formula  space group  case  method  result
BiCuOSe  P4/nmm  -  r2SCAN  magnetization M 0.00 Bohr magnetons per atom
Ca3ScPd4  P4/mmm  -  r2SCAN  average volume per atom 20.6 Å3/atom
Y2Hf2O5Se2  I4/mmm  -  r2SCAN  ρ 6.77 g/cm3; ΔE vs. competing phases 35 meV/atom; energy of cohesion 6.97 eV atom⁻¹
ScTi2Sn  Cmcm  -  r2SCAN  formation energy per atom -0.44 eV atom⁻¹
Ag3O  P-31m  (10-10) surface  r2SCAN  surface energy σ 0.86 J/m²
CuCoS4  P21/c  -  r2SCAN  formation energy per atom -0.31 eV atom⁻¹
Cu2Te3  Pmma  -  r2SCAN  formation energy per atom 0.01 eV atom⁻¹
Sr4SnO6  R-3c  -  HSE06  theoretical direct band gap 4.72 eV; theoretical SOC-corrected band gap 4.69 eV
SrC2O2N2  Cc  temperature: 300  r2SCAN  four-phonon contribution to the total scattering rate of heat-carrying phonons at 300 K (BTE, r2SCAN) 17.5 %; cutoff MFP giving half of the total lattice thermal conductivity at 300 K by the BTE with the r2SCAN meta-GGA 6.9 nm
Pr2TiO5  Pnma  -  r2SCAN  incompressibility 134 GPa
B20 RuGe  P2_13  -  HSE06  HSE06 conduction-band complexity factor 9.3; smallest principal electron effective mass (HSE06) 2.13 m0; maximum eigenvalue of the electron effective mass tensor at the HSE06 level 2.13 m0; HSE06 minimum direct CB1–CB2 splitting near the CBM 0.07 eV; assured Fermi surface complexity factor for electrons from HSE06 7.6; assured DOS mass m_d* for electrons from HSE06 7.36 m0
La2Fe2Co15  R-3m  -  r2SCAN  formation energy per atom -0.01 eV atom⁻¹
N  R-3c  -  BSE on r2SCAN  N K-edge XLD 0.66 Mb; energy of the first N K-edge peak below the conduction band minimum (BSE) 9.9 eV
Mg2GaSbO6  R3  temperature: 300  r2SCAN  κ_L along c at 300 K (r2SCAN-BTE) 10.32 W m-1 K-1
MgAl2GeN4  Pmn21  -  G₀W₀@r2SCAN (with r2SCAN's spin-orbit coupling added)  theoretical minimum direct band gap (G0W0+SOC) 5.48 eV; theoretical energy difference between the lowest direct and fundamental quasiparticle gaps (G₀W₀ including spin–orbit coupling) 0.00 eV
Na4Ni3Sb2O10  C2/m  -  the spin-polarised Bethe-Salpeter equation (on G0W0's levels from HSE06)  E_dd (lowest exciton, BSE) 0.84 eV